{"compound": "Ta3O7F", "space_group": "Cmmm", "method": "r2SCAN shifted to the HSE06 gap", "optical absorption edge at 1 μm⁻¹ (direct transitions only) [eV]": 4.45, "calculated absorption onset relative to the band gap [eV]": 0.68, "optical absorption edge at 10 μm⁻¹ (direct transitions only) [eV]": 4.71, "absorption coefficient at 589 nm from direct transitions [per μm]": 0.00, "limiting efficiency of a 0.5-micrometre-thick solar cell based on the direct absorption spectrum [%]": 0.0}
{"compound": "SrPb2SnCl8", "space_group": "Pmmm", "method": "r2SCAN+rVV10 shifted to the HSE06 gap", "optical absorption edge at 1 μm⁻¹ (direct transitions only) [eV]": 4.66, "calculated absorption onset relative to the band gap [eV]": 0.73, "optical absorption edge at 10 μm⁻¹ (direct transitions only) [eV]": 4.79, "absorption coefficient at 589 nm from direct transitions [per μm]": 0.00, "limiting efficiency of a 0.5-micrometre-thick solar cell based on the direct absorption spectrum [%]": 0.0}
{"compound": "Cs2SnSe3", "space_group": "C2/m", "method": "r2SCAN+rVV10 shifted to the HSE06 gap", "optical absorption edge at 1 μm⁻¹ (direct transitions only) [eV]": 2.92, "calculated absorption onset relative to the band gap [eV]": 0.12, "optical absorption edge at 10 μm⁻¹ (direct transitions only) [eV]": 3.27, "absorption coefficient at 589 nm from direct transitions [per μm]": 0.00, "limiting efficiency of a 0.5-micrometre-thick solar cell based on the direct absorption spectrum [%]": 5.4}
{"compound": "Na5Pr4Ge4O16F", "space_group": "I-4", "method": "r2SCAN shifted to the HSE06 gap", "remark": "4f levels left out", "optical absorption edge at 1 μm⁻¹ (direct transitions only) [eV]": 5.76, "calculated absorption onset relative to the band gap [eV]": 0.18, "optical absorption edge at 10 μm⁻¹ (direct transitions only) [eV]": 6.56, "absorption coefficient at 589 nm from direct transitions [per μm]": 0.00, "limiting efficiency of a 0.5-micrometre-thick solar cell based on the direct absorption spectrum [%]": 0.0}
{"compound": "Na3Tl3MnCl8", "space_group": "R-3m", "method": "r2SCAN+U+rVV10 shifted to the HSE06 gap", "optical absorption edge at 1 μm⁻¹ (direct transitions only) [eV]": 4.69, "calculated absorption onset relative to the band gap [eV]": 0.89, "optical absorption edge at 10 μm⁻¹ (direct transitions only) [eV]": 4.86, "absorption coefficient at 589 nm from direct transitions [per μm]": 0.00, "limiting efficiency of a 0.5-micrometre-thick solar cell based on the direct absorption spectrum [%]": 0.0}
{"compound": "SrYbSi4N7", "space_group": "P63mc", "method": "r2SCAN shifted to the HSE06 gap", "optical absorption edge at 1 μm⁻¹ (direct transitions only) [eV]": 3.75, "calculated absorption onset relative to the band gap [eV]": 0.08, "optical absorption edge at 10 μm⁻¹ (direct transitions only) [eV]": 4.23, "absorption coefficient at 589 nm from direct transitions [per μm]": 0.00, "limiting efficiency of a 0.5-micrometre-thick solar cell based on the direct absorption spectrum [%]": 0.5}
{"compound": "buetschliite-type K2Mn(SeO3)2", "method": "r2SCAN+U shifted to the HSE06 gap", "optical absorption edge at 1 μm⁻¹ (direct transitions only) [eV]": 5.04, "calculated absorption onset relative to the band gap [eV]": 0.27, "optical absorption edge at 10 μm⁻¹ (direct transitions only) [eV]": 6.09, "absorption coefficient at 589 nm from direct transitions [per μm]": 0.00, "limiting efficiency of a 0.5-micrometre-thick solar cell based on the direct absorption spectrum [%]": 0.0}
{"compound": "BaN2Br2", "space_group": "P-3m1", "method": "r2SCAN+rVV10 shifted to the HSE06 gap", "optical absorption edge at 1 μm⁻¹ (direct transitions only) [eV]": 5.46, "calculated absorption onset relative to the band gap [eV]": 0.01, "optical absorption edge at 10 μm⁻¹ (direct transitions only) [eV]": 5.62, "absorption coefficient at 589 nm from direct transitions [per μm]": 0.00, "limiting efficiency of a 0.5-micrometre-thick solar cell based on the direct absorption spectrum [%]": 0.0}
{"compound": "C7H14Cl2N4O2Zn", "space_group": "P-1", "method": "r2SCAN+rVV10 shifted to the HSE06 gap", "optical absorption edge at 1 μm⁻¹ (direct transitions only) [eV]": 5.79, "calculated absorption onset relative to the band gap [eV]": 0.03, "optical absorption edge at 10 μm⁻¹ (direct transitions only) [eV]": 5.83, "absorption coefficient at 589 nm from direct transitions [per μm]": 0.00, "limiting efficiency of a 0.5-micrometre-thick solar cell based on the direct absorption spectrum [%]": 0.0}
{"compound": "CsInAl2Cl8", "space_group": "R-3", "method": "r2SCAN+rVV10 shifted to the HSE06 gap", "optical absorption edge at 1 μm⁻¹ (direct transitions only) [eV]": 5.10, "calculated absorption onset relative to the band gap [eV]": 0.03, "optical absorption edge at 10 μm⁻¹ (direct transitions only) [eV]": 5.47, "absorption coefficient at 589 nm from direct transitions [per μm]": 0.00, "limiting efficiency of a 0.5-micrometre-thick solar cell based on the direct absorption spectrum [%]": 0.0}
{"compound": "CsScSnF6", "space_group": "P3", "method": "r2SCAN shifted to the HSE06 gap", "optical absorption edge at 1 μm⁻¹ (direct transitions only) [eV]": 6.09, "calculated absorption onset relative to the band gap [eV]": 0.12, "optical absorption edge at 10 μm⁻¹ (direct transitions only) [eV]": 6.11, "absorption coefficient at 589 nm from direct transitions [per μm]": 0.00, "limiting efficiency of a 0.5-micrometre-thick solar cell based on the direct absorption spectrum [%]": 0.0}
{"compound": "NaMnVO4", "space_group": "Pnma", "method": "r2SCAN+U shifted to the HSE06 gap", "optical absorption edge at 1 μm⁻¹ (direct transitions only) [eV]": 3.60, "calculated absorption onset relative to the band gap [eV]": 0.03, "optical absorption edge at 10 μm⁻¹ (direct transitions only) [eV]": 3.65, "absorption coefficient at 589 nm from direct transitions [per μm]": 0.00, "limiting efficiency of a 0.5-micrometre-thick solar cell based on the direct absorption spectrum [%]": 0.9}
{"compound": "Cs2Si(OH)6", "space_group": "R-3", "method": "r2SCAN shifted to the HSE06 gap", "optical absorption edge at 1 μm⁻¹ (direct transitions only) [eV]": 6.31, "calculated absorption onset relative to the band gap [eV]": 0.24, "optical absorption edge at 10 μm⁻¹ (direct transitions only) [eV]": 7.35, "absorption coefficient at 589 nm from direct transitions [per μm]": 0.00, "limiting efficiency of a 0.5-micrometre-thick solar cell based on the direct absorption spectrum [%]": 0.0}
{"compound": "PbZrO3", "space_group": "P21/c", "method": "r2SCAN shifted to the HSE06 gap", "optical absorption edge at 1 μm⁻¹ (direct transitions only) [eV]": 4.10, "calculated absorption onset relative to the band gap [eV]": 0.10, "optical absorption edge at 10 μm⁻¹ (direct transitions only) [eV]": 4.27, "absorption coefficient at 589 nm from direct transitions [per μm]": 0.00, "limiting efficiency of a 0.5-micrometre-thick solar cell based on the direct absorption spectrum [%]": 0.0}
{"compound": "NaCaAlSi2O7", "space_group": "P21", "method": "r2SCAN shifted to the HSE06 gap", "optical absorption edge at 1 μm⁻¹ (direct transitions only) [eV]": 7.03, "calculated absorption onset relative to the band gap [eV]": 0.54, "optical absorption edge at 10 μm⁻¹ (direct transitions only) [eV]": 7.93, "absorption coefficient at 589 nm from direct transitions [per μm]": 0.00, "limiting efficiency of a 0.5-micrometre-thick solar cell based on the direct absorption spectrum [%]": 0.0}
{"compound": "LaSc(PO4)2", "space_group": "P-3m1", "method": "r2SCAN shifted to the HSE06 gap", "optical absorption edge at 1 μm⁻¹ (direct transitions only) [eV]": 6.21, "calculated absorption onset relative to the band gap [eV]": 0.35, "optical absorption edge at 10 μm⁻¹ (direct transitions only) [eV]": 6.39, "absorption coefficient at 589 nm from direct transitions [per μm]": 0.00, "limiting efficiency of a 0.5-micrometre-thick solar cell based on the direct absorption spectrum [%]": 0.0}
{"compound": "Bi6WO12", "space_group": "R-3", "method": "r2SCAN shifted to the HSE06 gap + SOC", "optical absorption edge at 1 μm⁻¹ (direct transitions only) [eV]": 3.32, "calculated absorption onset relative to the band gap [eV]": 0.43, "optical absorption edge at 10 μm⁻¹ (direct transitions only) [eV]": 3.53, "absorption coefficient at 589 nm from direct transitions [per μm]": 0.00, "limiting efficiency of a 0.5-micrometre-thick solar cell based on the direct absorption spectrum [%]": 1.9}
{"compound": "RbInSnF6", "space_group": "P312", "method": "r2SCAN shifted to the HSE06 gap", "optical absorption edge at 1 μm⁻¹ (direct transitions only) [eV]": 5.15, "calculated absorption onset relative to the band gap [eV]": 0.35, "optical absorption edge at 10 μm⁻¹ (direct transitions only) [eV]": 5.16, "absorption coefficient at 589 nm from direct transitions [per μm]": 0.00, "limiting efficiency of a 0.5-micrometre-thick solar cell based on the direct absorption spectrum [%]": 0.0}
{"compound": "Cs2LiCl3", "space_group": "C2/c", "method": "r2SCAN+rVV10 shifted to the HSE06 gap", "optical absorption edge at 1 μm⁻¹ (direct transitions only) [eV]": 6.57, "calculated absorption onset relative to the band gap [eV]": 0.11, "optical absorption edge at 10 μm⁻¹ (direct transitions only) [eV]": 7.28, "absorption coefficient at 589 nm from direct transitions [per μm]": 0.00, "limiting efficiency of a 0.5-micrometre-thick solar cell based on the direct absorption spectrum [%]": 0.0}
{"compound": "C13H15Cl4NO4", "space_group": "P21", "method": "r2SCAN+rVV10 shifted to the HSE06 gap", "optical absorption edge at 1 μm⁻¹ (direct transitions only) [eV]": 4.65, "calculated absorption onset relative to the band gap [eV]": 0.04, "optical absorption edge at 10 μm⁻¹ (direct transitions only) [eV]": 4.65, "absorption coefficient at 589 nm from direct transitions [per μm]": 0.00, "limiting efficiency of a 0.5-micrometre-thick solar cell based on the direct absorption spectrum [%]": 0.0}
{"compound": "Rb(H2S)(SH)", "space_group": "P-1", "method": "r2SCAN+rVV10 shifted to the HSE06 gap", "optical absorption edge at 1 μm⁻¹ (direct transitions only) [eV]": 4.97, "calculated absorption onset relative to the band gap [eV]": 0.24, "optical absorption edge at 10 μm⁻¹ (direct transitions only) [eV]": 5.14, "absorption coefficient at 589 nm from direct transitions [per μm]": 0.00, "limiting efficiency of a 0.5-micrometre-thick solar cell based on the direct absorption spectrum [%]": 0.0}
{"compound": "FrAs4O6At", "space_group": "P6/mmm", "method": "r2SCAN+rVV10 shifted to the HSE06 gap", "optical absorption edge at 1 μm⁻¹ (direct transitions only) [eV]": 3.74, "calculated absorption onset relative to the band gap [eV]": 0.54, "optical absorption edge at 10 μm⁻¹ (direct transitions only) [eV]": 3.82, "absorption coefficient at 589 nm from direct transitions [per μm]": 0.00, "limiting efficiency of a 0.5-micrometre-thick solar cell based on the direct absorption spectrum [%]": 0.3}
{"compound": "C10H8N8Pt", "space_group": "C2/c", "method": "r2SCAN+rVV10 shifted to the HSE06 gap", "optical absorption edge at 1 μm⁻¹ (direct transitions only) [eV]": 2.89, "calculated absorption onset relative to the band gap [eV]": 0.02, "optical absorption edge at 10 μm⁻¹ (direct transitions only) [eV]": 3.12, "absorption coefficient at 589 nm from direct transitions [per μm]": 0.00, "limiting efficiency of a 0.5-micrometre-thick solar cell based on the direct absorption spectrum [%]": 5.3}
{"compound": "Pu2Te4O11Cl2", "space_group": "P-1", "method": "r2SCAN shifted to the HSE06 gap", "optical absorption edge at 1 μm⁻¹ (direct transitions only) [eV]": 3.09, "calculated absorption onset relative to the band gap [eV]": 0.22, "optical absorption edge at 10 μm⁻¹ (direct transitions only) [eV]": 4.72, "absorption coefficient at 589 nm from direct transitions [per μm]": 0.00, "limiting efficiency of a 0.5-micrometre-thick solar cell based on the direct absorption spectrum [%]": 3.5}